cubic ZrGe in Fm-3m by DFT (PBEsol) -> formation energy from the elements -0.81 eV atom⁻¹
Ag2HgGeS2Te2 in C2 by DFT (r2SCAN) -> formation energy from the elements -0.21 eV atom⁻¹
cubic LiTiRhPb in F-43m by DFT (r2SCAN) -> total (electronic + ionic) dielectric constant 35.0
SrAuPtSi2 in I-4m2 by DFT (r2SCAN) -> formation energy from the elements -0.69 eV atom⁻¹
tetragonal HfMoGa in P4/nmm by HISS -> density of electronic states g(E) within roughly 0.4 eV on either side of the Fermi level 0.299 states/eV per atom
AsPS3 in Pc by HISS+SOC (remark: doubtful: it includes the strain energy of another functional's geometry) -> formation energy referenced to the P21/c phases of As2S3 and P2S3 -3.055 meV atom⁻¹
TaCo2In in Fm-3m, on the lattice of TaRu2In by DFT (PBEsol) -> density of electronic states g(E) within roughly 0.2 eV on either side of the Fermi level 0.304 states/eV per atom, avg. Fermi velocity vF 3.696 10⁵ m/s, near-EF spin polarization 70.34 %, maximum site-projected spin moment 1.086 μ_B
trigonal Pb4Cd2SeTe5 in P3m1 by PET-OMat-S (machine-learned potential) -> C44 15.08 GPa, Poisson's ratio from the Hill-averaged bulk and shear moduli 0.393, longitudinal wave speed cL in a polycrystal 2.659 km s⁻¹, transverse wave speed cT in a polycrystalline solid 1.117 km s⁻¹, Debye temperature derived from elastic moduli 118.3 K
Cr8MgGa in P-1 by SCAN -> computed Eg 0.00 eV
scheelite-type ScVO4 in I41/a by HSEsol -> lowest optical phonon frequency at Γ (imaginary shown as negative) 187.5 1/cm
orthorhombic Ga3AlP3Sb in Amm2 by GFN1-xTB (tight binding) -> Debye temperature derived from elastic moduli 334.1 K
tetragonal VO in P4/nmm by hybrid DFT (HSE06) -> computed Eg 0.00 eV
LaNiON in Pmmm by hybrid DFT (HSE06) -> density of electronic states g(E) within roughly 0.4 eV on either side of the Fermi level 0.117 states/eV per atom, highest Gamma-point phonon wavenumber of the calculated cell 702.3 1/cm, formation energy referenced to the P4/mmm phases of LaNiO2 and LaNiN2 -50.76 meV atom⁻¹
trigonal MgAl2Si2 in P-3m1 by DFT-LDA -> mean atomic volume 18.4 Å³/atom
MgTiRhIn in F-43m by DFT (PBEsol) (remark: without LO-TO splitting) -> highest phonon wavenumber at q = 0 (without LO–TO splitting) 313 1/cm
rhombohedral V2W2O11 in R-3m, on the lattice of Ta2W2O11 by HSE06+D3 -> computed direct band gap 1.724 eV